Computed values

- InP (F-43m), in tension along [211], other stresses relaxed: r2SCAN meta-GGA d(In–P) of the most stretched bond at tensile strain ε = 12.5% 2.727 Å, d(In–P) of the most stretched bond at tensile strain ε = 15% 2.781 Å, d(In–P) of the most stretched bond at tensile strain ε = 17.5% 2.846 Å, d(In–P) of the most stretched bond at tensile strain ε = 20% 2.935 Å, d(In–P) of the most stretched bond at tensile strain ε = 21.2% 2.979 Å, d(In–P) of the most stretched bond at tensile strain ε = 22.5% 3.056 Å